Simulation summary

Compound & Symmetry & Method & ΔE$_f$ [eV/atom] \\
\hline
C$_{10}$F$_{22}$ & P$\bar{1}$ & HSE06+D3(BJ) & -1.56 \\